First-principles data

compound	symmetry	case	method	result
Ga₂Mn (1 0 0) surface	P1̄, #2	-	r²SCAN	vacuum work function 4.48 eV
FeNi₂O₄	Fd3̄m, #227	-	r2SCAN+U	G 57 GPa; Young modulus 155 GPa
Nb₂CaN₄	Pnma, #62	neutral nitrogen vacancy defect	r²SCAN	total magnetic moment difference (cell with one vacancy minus perfect cell) 0.00 Bohr magnetons
GaGeO3	P-31m	start: r²SCAN	G₀W₀@r2SCAN	minimum direct gap from r²SCAN-based G₀W₀ 4.79 eV; G₀W₀/r²SCAN gap difference E_g(direct) − E_g(fundamental) 0.06 eV